{"formula": "C7H8S", "sg": "P21", "case": "at 4 GPa", "xc": "HSE06+D3", "calculated bandgap energy [eV]": 4.50}
{"formula": "magnesium orthogermanate (Mg2GeO4)", "sg": "Cmc21, orthorhombic", "xc": "r2SCAN meta-GGA", "conduction-band effective mass [mₑ]": 0.35}